## AgAuSe (Cc)
r2SCAN+rVV10 results
Bader volume averaged over Ag sites: 22.1 Å3
Bader volume averaged over Au sites: 26.2 Å3
Bader volume averaged over Se sites: 25.9 Å3

## InSb2Se3 (#164)
r2SCAN+rVV10 results
Bader volume averaged over In sites: 17.9 Å3
Bader volume averaged over Sb sites: 27.6 Å3
Bader volume averaged over Se sites: 30.7 Å3

## sodium thallium indium bromide NaTl2InBr4 (#10)
r2SCAN+rVV10 results
Bader volume averaged over Na sites: 10.4 Å3
Bader volume averaged over Tl sites: 32.8 Å3
Bader volume averaged over In sites: 29.9 Å3
Bader volume averaged over Br sites: 40.1 Å3

## GeLi4O6Pd (#5)
r2SCAN results
Bader volume averaged over Li sites: 2.9 Å3
Bader volume averaged over Pd sites: 10.6 Å3
Bader volume averaged over Ge sites: 6.1 Å3
Bader volume averaged over O sites: 12.7 Å3